Computed values

With DD-PBE0 on HSE06 geometries, we obtain for Be on Ga's site next to Mn on Ga's site in wurtzite GaN in P63mc (charge +1, spin 1, about Cs symmetry, nucleus: Mn with 4 N at 1.72 to 1.84 Å, part of the defect and with the most spin) (remark: transition-metal guests' couplings missed their lab check; the orbital term is left out, and may be large) an isotropic ⁵⁵Mn hyperfine coupling a of -83.2 MHz and an axial ⁵⁵Mn hyperfine coupling b (A∥ = a + 2b) of -26.3 MHz.

With RPBE + transition-state theory with r²SCAN vibrations, we obtain for TiSi in Pnma (stoichiometric crystal) (remark: the same calculation in r2SCAN missed its lab check on diffusion in compounds; leaves out a mechanism that could be faster; a lower path may exist) a log10 of the net-transport (not tracer) diffusivity of Ti in cm²/s at 100 °C (along c) of -71.1, a log10 of the net-transport (not tracer) diffusivity of Ti in cm²/s at 300 °C (along c) of -45.9 and a log10 of the net-transport (not tracer) diffusivity of Ti in cm²/s at 400 °C (along c) of -39.0.

Calculations on the removal of one surface atom as Nb(g) on initially bare Nb(110), after adsorbing 1.1 Br per nm² (0.92 nm² cell) with rev-vdW-DF2//r²SCAN+rVV10 (remark: not checked against measurements; an upper bound) yield a removal energy (at the easiest site found, with any ligands taken from the surface) of 8.54 eV.

Calculations on an O atom (bonded to 4 Zn at 1.90 to 2.07 Å) in amorphous In-Ga-Zn oxide (In:Ga:Zn = 5:1:6) (defect-free, quenched sample 6) with LAK on r²SCAN geometries (remark: such values missed their lab check; a learned potential made the glass) yield a quadrupole coupling C_Q of ¹⁷O of -2.07 MHz.

With r²SCAN with semicore states, we obtain for an O atom (bonded to 2 Ga and 1 Zn at 1.84 to 1.96 Å) in a-In–Ga–Zn–O with cation ratio In:Ga:Zn = 1:3:6 (sample 6, generated by quenching, no defect introduced) (remark: such values missed their lab check; a learned potential made the glass) a quadrupole coupling C_Q of ¹⁷O of 5.35 MHz.

Calculations on initially bare tetragonal SrTiO3(001), SrO-ended, after replacing 2.5 O per nm² by 2 Cl each (1.21 nm² cell) with rev-vdW-DF2//r²SCAN+rVV10 (remark: a rebuilt layer, which a real surface needn't reach) yield a shift of the vacuum level from the unmodified surface (against the potential deep in the slab) of 2.78 eV.

With r2SCAN, we obtain for Ga₂O₃ in #167 (corundum phase, relaxed shear deformation on the (0001) plane in the [21̄1̄0] direction) a volume change (at 15.1% shear strain) of 2.1 %, a volume change (at 15.8% shear strain) of 2.3 %, a volume change (at 16.2% shear strain) of 2.5 %, a volume change (at 16.6% shear strain) of 2.8 % and a volume change (at 17.5% shear strain) of 5.3 %.

Calculations on the mean spectrum of 8 random O atoms in a-In–Ga–Zn–O with cation ratio In:Ga:Zn = 2:2:1 (defect-free, melt-quenched sample 6, broadened by 1 eV, energy scale aligned to the experimental peak of ZnO) with r²SCAN with half a core hole (remark: not checked against measurements; a learned potential made the glass) yield a peak cross-section of the O K-edge absorption (1st of 2 peaks) of 0.88 Mb and a peak cross-section of the O K-edge absorption (2nd of 2 peaks) of 0.91 Mb.

Calculations on Zn-substituted polar orthorhombic ZrO₂ with Zn on 3.12% of cation sites and 1.56% of the O sites vacant to compensate it (Zr₃₁ZnO₆₃ SQS (one configuration), (111) film strained biaxially by +2%, collective polarization reversal with role reversal of polar and spacer layers) with r²SCAN+rVV10 yield a volume per cation site (at the transition state) of 34.57 Å³ and a theoretical band gap (at the transition state) of 4.10 eV.

With harmonic transition-state theory on RPBE//rev-vdW-DF2, we obtain for CH₃NC(CH₃)NCH₂(ads) → CH₃NC(CH₃)NCH(ads) + H(ads) on the Cu(111) surface a log10 of the forward rate constant in s⁻¹ (200 °C) of 1.8, a log10 of the forward rate constant in s⁻¹ (300 °C) of 3.8, a log10 of the forward rate constant in s⁻¹ (400 °C) of 5.3, a log10 of the backward rate constant in s⁻¹ (300 °C, per site at unit coverages) of 7.7 and a log10 of the reaction probability per collision from the gas (300 °C) of -14.4.

Calculations on aqueous complex formation ([Co(H₂O)₆]^2+ + C₅H₇NO₄^2- = [Co(C₅H₇NO₄)(H₂O)₃] + 3 H₂O) (ligand, in any protonation state: L-glutamate) with PBE0-D3(BJ)/SMD//B3LYP-D4 with 12 explicit outer waters (remark: the same calculation in ωB97M-V/SMD missed its lab check; the method's mean absolute error on like measurements is 3.3 log units) yield a log10 of the binding constant at 25 °C of 12.0.

With optB86b-vdW on r²SCAN geometries, we obtain for Cr diffusing by the vacancy mechanism in AlIr in #221 (on the Al sublattice, in a pair with one Al vacancy) (remark: the same calculation in r2SCAN missed its lab check) an activation energy of diffusion at a fixed vacancy concentration of 3.34 eV.

With r2SCAN, we obtain for the N-O pair (N_{P}–O_{P}) in GaP (charge state -1) a Bader charge of Ga (one atom 1.2 Å from the defect's centre) of 0.67 e, a Bader charge of Ga (one atom 2.0 Å from the defect's centre) of 0.85 e, a Bader charge of Ga (one atom 2.8 Å from the defect's centre) of 1.02 e, a Bader charge of Ga (one atom 2.9 Å from the defect's centre) of 0.98 e, a Bader charge of Ga (one atom 3.1 Å from the defect's centre) of 0.96 e and a Bader charge of P (one atom 3.1 Å from the defect's centre) of -0.80 e.

Calculations on the Ca-N pair (Ca_{Y}–N_{O}) in C-type Y₂O₃ (charge +2, spin 1, on the Y site with 6 O at a mean 2.28 Å, about C1 symmetry, nucleus: Y with 6 O at 2.13 to 2.62 Å, 3.37 Å from the atom with the most spin) with HSE06 yield a net spin on the atom (in its Voronoi cell) of 0.006 electrons, a net s spin on the atom (in its PAW sphere) of 0.001 electrons, a net p spin on the atom (in its PAW sphere) of 0.005 electrons, a net d spin on the atom (in its PAW sphere) of 0.003 electrons and a net f spin on the atom (in its PAW sphere) of 0.001 electrons.

With r²SCAN molecular dynamics, we obtain for the recoil ejection of HfCl3 from the surface of clean amorphous HfO₂ after replacing O with 2 Cl at 7.5 nm⁻² (one trajectory at 0 K in a 1.19 nm² cell, HfCl₃ recoiling as a unit along the outward normal with 4.456 eV, with 3 Hf-Cl bonds to the surface and Hf 1.39 Å under the highest atom, departing fragment: kicked atoms with clinging ligands, less any broken away) (remark: a learned potential made the glass) a rise of the departing fragment (at 32.04 fs) of 0.55 Å, a rise of the departing fragment (at 62.04 fs) of 1.02 Å, a rise of the departing fragment (at 95.04 fs) of 1.51 Å, a rise of the departing fragment (at 134.04 fs) of 2.04 Å, a rise of the departing fragment (at 173.04 fs) of 2.51 Å and a rise of the departing fragment (at 218.04 fs) of 3.02 Å.

With r2SCAN, we obtain for Co on In's site in zinc-blende InAs in F-43m (charge -1, 3 unpaired electrons) a distance from Co to As (the 4 nearest As) of 2.42 Å.

Calculations on B on C's site next to B on Si's site in 3C-SiC in F-43m (3C polytype, charge -1, spin 1/2, about C3v symmetry, nucleus: C with 4 Si at 1.88 to 1.92 Å, 3.15 Å from the atom with the most spin, mean of 3 alike) with HSE06 yield an isotropic ¹³C hyperfine coupling a of 11.8 MHz, an axial ¹³C hyperfine coupling b (A∥ = a + 2b) of 3.06 MHz, a net spin on the atom (in its Voronoi cell) of 0.028 electrons, a net s spin on the atom (in its PAW sphere) of 0.002 electrons and a net p spin on the atom (in its PAW sphere) of 0.016 electrons.

With PBEsol, we obtain for the band of the rock of CH2 bonded to C and N (mixed with the rock of CH3 bonded to C; the lower in wavenumber of 2 such; 2 modes per cell) at the reacting site after the step O-SiMe3* + SiH2(NEt2)2 → O-SiH2(NEt2)* + SiMe3(NEt2) (earlier: SiMe3(NMe2) binds at O-H and loses NMe2 as HNMe2) on Q³ α-cristobalite SiO₂(101) surface (4.9 SiOH nm⁻²) (cell covering 1.6 square nanometres) (remark: not checked against measurements; the product may have lower forms; rough, from few k-points) an infrared intensity (per cell, summed over both in-plane directions) of 28 km/mol.

Calculations on a 2-atom Mn cluster on bare GaAs(110) (lowest heaped or upright form) with r²SCAN+rVV10 (remark: an atom lies within the surface; the heaped form may be barely stable, or a saddle) yield a shortest Mn-Mn distance within the cluster of 3.19 Å, a shortest distance to a surface As atom of 2.44 Å, a net Bader charge on the cluster of 1.60 e, a net Hirshfeld spin moment on the cluster of 0.6 μB and an adhesion energy against the free cluster frozen in this shape (positive if bound) of 4.56 eV.

With PBEsol, we obtain for randomly placed P atoms on Al sites in ScAl₃ in #221 (concentration 4% on the aluminum sublattice, 2.9 per 100 sites overall) a shortest distance from P to the nearest P of 3.26 Å, a shortest distance from P to the nearest Sc of 2.71 Å, a shortest distance from P to the nearest Al of 2.69 Å, a shortest distance from Sc to the nearest Sc of 3.63 Å, a shortest distance from Sc to the nearest Al of 2.78 Å and a shortest distance from Al to the nearest Al of 2.77 Å.

Calculations on the reaction Al(Me-amd)Cl* → AlCl* + Me-amd* on Al-terminated NiAl(100) (Me-amd: N,N'-dimethylacetamidinate) with RPBE//rev-vdW-DF2 (remark: this method puts whole depositions too far uphill) yield a reaction energy (each species adsorbed separately) of -0.32 eV.

Calculations on a slab model of the orthorhombic Pca21 Hf₀.₅Zr₀.₅O₂ (010) surface (free-standing, 6 cation layers) (c-axis polar, Hf and Zr planes alternating, 2×1 supercell, no adsorbates, 2 Gd replacing Hf plus 1 O vacancy per 53 Å² cell, dopants in the mid-film layers) with one-shot HSE06 on r²SCAN+rVV10 orbitals and geometries (remark: not checked against measurements; the doped film is only metastable; the k-mesh can miss a band edge; 4f levels left out) yield an ionisation energy (face with the higher vacuum level) of 8.85 eV, an ionisation energy (face with the lower vacuum level) of 8.74 eV, an electron affinity (face with the higher vacuum level) of 4.02 eV, an electron affinity (face with the lower vacuum level) of 3.92 eV and a theoretical band gap (counting any surface states) of 4.83 eV.

Calculations on a Cl atom (bonded to Si of the surface) of the adsorbed product of the step SiCl3* → SiCl2* + Cl* (earlier: Si2Cl6 dissociates at its bond to SiCl3; SiCl3 = trichlorosilyl) on pristine p(2×2)-reconstructed Si(100) with buckled dimers (adsorbed at an areal density of 0.85/nm²) with r²SCAN on r²SCAN+rVV10 geometries (remark: the product may have lower forms) yield a Bader charge of Cl (ground state) of -0.76 e, a Bader charge of Cl (with the core hole, counting its charge) of -0.03 e and an adsorbate's gain of Bader electrons with the core hole (which overstates the charge transfer) of 0.15.

Calculations on a Ga atom (bonded to 4 O; 3.60 Å from the defect) at an O vacancy (charge +2; the missing O was bonded to 1 In and 2 Ga; nearest metals Ga at 2.1 Å, Ga at 2.4 Å, In at 2.5 Å, Ga at 3.6 Å and Ga at 3.6 Å) in amorphous In-Ga mixed oxide with a molar In-to-Ga ratio of 1:5 with r2SCAN (remark: not checked against measurements; a learned potential made the glass; includes a lasting rearrangement of the glass; without the cell's charged background, about 0.2 eV higher per unit of positive charge; with the core hole its sign may differ) yield an initial-state Ga 1s binding-energy shift (relative to its element's mean in the defect-free film) of -0.03 eV and an initial-state Ga 1s binding-energy shift (relative to the same atom without the defect) of -0.16 eV.

Calculations on the dissociation of adsorbed CHCHC into adsorbed CHC and CH on the Al-terminated Ni₂Al₃(101̄1) surface with RPBE//rev-vdW-DF2 (remark: not checked against measurements) yield a reaction energy (each species adsorbed separately) of -0.22 eV.

Calculations on Pt(CH2CHCH2)2 adsorbed on Si-terminated PtSi(011) (axes b < a < c) precovered with 2.5 H per nm² (1.58 nm² cell) with optB88-vdW//rev-vdW-DF2 (remark: the same calculation in rev-vdW-DF2 missed its lab check on clean surfaces) yield an adsorption energy (negative if bound) of -3.80 eV and a change in adsorption energy from the clean surface (positive if weaker) of 0.14 eV.

Calculations on interstitial Cl (Clᵢ) in ZrSiO₄ in #141 (in the lowest-energy configuration along its migration path) with PBEsol (remark: a rival form or path lies close; not checked against measurements) yield a relaxation volume (charge +1, Fermi level at the valence band top) of 11.0 Å³ and a relaxation volume (charge +1, Fermi level at the conduction band bottom) of 15.1 Å³.

Calculations on one H2O molecule in amorphous Hf2Si2O5N2 (at one cell's lowest site, centred 2.17 Å from the nearest atom of the undisturbed glass, closest contact H to O 1.76 Å) with rev-vdW-DF2 on r²SCAN+rVV10 geometries (remark: not checked against measurements; a learned potential made the glass; for the intact gas, which may also react with the glass) yield a solution energy (from the free gas, negative if bound) of -0.77 eV.

With RPBE on r²SCAN+rVV10 geometries, we obtain for the NiAl/Zn₀.₆₇Mg₀.₃₃O/NiAl stack in short circuit ((0001)-oriented wurtzite film, Ni-terminated (001) electrodes) (NiAl of CsCl structure type constrained to the film's in-plane cell, ordered alloy 8 cationic layers thick with minority cations along zigzag chains, one domain, sharp interfaces) (remark: not checked against measurements; a band edge is near the Fermi level in r2SCAN+rVV10, so carriers may spill into the film) an out-of-plane electric field in the film (negative if it opposes the polarization) of 2.3 MV/cm.

With r²SCAN ΔSCF on r²SCAN+rVV10 geometries, we obtain for a Si atom (in C3H9Si; bonded to 3 C, and to O of the surface) of reacted SiMe3Cl (split into C3H9Si (on O) and Cl (on Al)) on bare amorphous Al2O3 (coverage 0.90 per nm²) (remark: not checked against measurements; one small patch, and a learned potential made the glass; other products may be lower) a core-level Si 2p3/2 binding-energy shift (relative to Si bonded to 3 C and Cl in gaseous SiMe3Cl) of -0.26 eV, an initial-state part of the Si 2p3/2 shift (relative to Si bonded to 3 C and Cl in gaseous SiMe3Cl) of 0.40 eV and a final-state (screening) part of the Si 2p3/2 shift (relative to Si bonded to 3 C and Cl in gaseous SiMe3Cl) of -0.66 eV.

With harmonic transition-state theory on RPBE//rev-vdW-DF2, we obtain for the reaction Ir(cod)(Cp)* → Ir(cyclo[CCH2CH2CHCHCH2CH2CH])(Cp)* + H* on Ir(211) precovered with 1.6 (Cp) per nm² (1.82 nm² cell, cod: 1,5-cyclooctadiene) (remark: an adsorbate's ring lies on the surface, and has nearly left its metal; the barrier may be far too high, as the path may not begin at the reactant's lowest pose; may be too fast, as any rise to the separated fragments isn't counted; the reactant is unbound in this method, so this means little) a log10 of the forward rate constant in s⁻¹ (200 °C) of 5.0, a log10 of the forward rate constant in s⁻¹ (300 °C) of 6.4 and a log10 of the forward rate constant in s⁻¹ (400 °C) of 7.4.

Calculations on interstitial O near the interface of amorphous Al2O3 on amorphous InGaZn4O7 (5.7 Å into the amorphous InGaZn4O7 from interface 1, bonded to 1 Ga + 2 Zn at charge +1, bonded to 3 Ga at charge -2) with HSE06 (remark: one site in one model; the defect moves or rebonds away from this site) yield a net spin moment (charge state 0) of 0.00 μB, a length of the O atom's shortest bond, to Ga (charge state 0) of 1.789 Å and an intrinsic atomic orbital (IAO) charge of the O atom (charge state 0) of -1.12 e.